Calculated properties

formula, space group, system, functional, remark, result, experimental value
Ba2HoSbO6, Fm-3m, -, r2SCAN, not the ground state; doubtful, calculated largest E_g near the Fermi energy 2.187 eV, -
Ba3MoO6, P21/c, "barium-site cesium (CsBa) (6-fold site), 1 in 12", DD-RSH-CAM, -, calculated largest E_g near the Fermi energy 1.653 eV; calculated ε(lowest unoccupied) − ε(highest occupied) 1.381 eV; total magnetization of the cell 1 Bohr magnetons; maximum local spin moment 0.478 Bohr magnetons, -
hexagonal GeSb4Te7, P-3m1, "Ni substituting for Ge, 1 in 4", r2SCAN0, -, calculated largest E_g near the Fermi energy 1.025 eV; calculated ε(lowest unoccupied) − ε(highest occupied) 1.025 eV; total magnetization of the cell 2 Bohr magnetons; maximum local spin moment 1.530 Bohr magnetons, "GeSb4Te7 (amorphous): optical gap 0.5 eV (film, optical transmission)"
HfSn3S7Se, Cm, "neutral selenium-on-sulfur antisite (SeS) (site 2 of 7), 24-atom cell", HSE06+D3(BJ), -, calculated largest E_g near the Fermi energy 0.847 eV; calculated ε(lowest unoccupied) − ε(highest occupied) 0.847 eV, -
Bi3InS6, Cmc21, "neutral bismuth vacancy (VBi) (site 1 of 2), 40-atom cell", LDA, -, calculated largest E_g near the Fermi energy 0.485 eV; calculated ε(lowest unoccupied) − ε(highest occupied) 0.000 eV, -
Li2ClBr, P-4m2, -, HSE06, -, calculated largest E_g near the Fermi energy 6.495 eV; calculated ε(lowest unoccupied) − ε(highest occupied) 6.495 eV, -
Sr2Zn2P3, P-1, "phosphorus-site tin (SnP) (4-fold site), 1 in 12", PBE0, -, calculated largest E_g near the Fermi energy 0.465 eV; calculated ε(lowest unoccupied) − ε(highest occupied) 0.000 eV, -
MgCdZn6O8, Pm, -, HSE06, -, calculated largest E_g near the Fermi energy 2.426 eV; calculated ε(lowest unoccupied) − ε(highest occupied) 2.426 eV, -
C6NH6Br3, P21/m, -, HSE06@PBE, -, calculated largest E_g near the Fermi energy 4.496 eV; calculated ε(lowest unoccupied) − ε(highest occupied) 4.496 eV, -
MgTiF6, Fm-3m, "Zn substituting for Mg, 1 in 4", HSE06, -, calculated largest E_g near the Fermi energy 6.478 eV; calculated ε(lowest unoccupied) − ε(highest occupied) 6.478 eV, -
yttrium selenide fluoride, Pnma, "neutral yttrium vacancy (VY), 24-atom cell", HSE06, "doubtful: the cell, or its vacuum, may be too small for this result", calculated largest E_g near the Fermi energy 1.864 eV; calculated ε(lowest unoccupied) − ε(highest occupied) 0.000 eV, -
MnRh2S4, I41/amd, -, HSE06, -, calculated largest E_g near the Fermi energy 1.933 eV; calculated ε(lowest unoccupied) − ε(highest occupied) 1.933 eV; maximum local spin moment 4.420 Bohr magnetons, -
Rb2As2SSe3, P1, "arsenic-site lead (PbAs) (site 1 of 2), 1 in 8", HSE06, -, calculated largest E_g near the Fermi energy 1.367 eV; calculated ε(lowest unoccupied) − ε(highest occupied) 1.000 eV; total magnetization of the cell 1 Bohr magnetons; maximum local spin moment 0.196 Bohr magnetons, -
Mg2Cd4HgSe7, R3m, -, MVS, -, calculated largest E_g near the Fermi energy 1.625 eV; calculated ε(lowest unoccupied) − ε(highest occupied) 1.625 eV, -
LaInOSe2, Aem2, "neutral lanthanum vacancy (VLa), 30-atom cell", HSE06, "doubtful: the moment doesn't fit the electron count, so bands are partly filled on this k-mesh", calculated largest E_g near the Fermi energy 1.121 eV; calculated ε(lowest unoccupied) − ε(highest occupied) 0.000 eV; total magnetization of the cell 0.505 Bohr magnetons; maximum local spin moment 0.148 Bohr magnetons, -
BeAg2I4, I-42m, "iodine-site bromine (BrI), 5% Br", HSE06, -, calculated largest E_g near the Fermi energy 3.577 eV; calculated ε(lowest unoccupied) − ε(highest occupied) 3.577 eV, -